| Compound | System | Method | Remark | Desorption energy (E_des) [eV] |
|---|---|---|---|---|
| otherwise H-covered diamond(111) | reaction SiH3* → SiH3(g) (desorption of a radical) at a surface C atom, a neighbouring C bears H, 0.88 nm² cell | ωB97M-V//r2SCAN+rVV10 | not checked against measurements | 3.53 |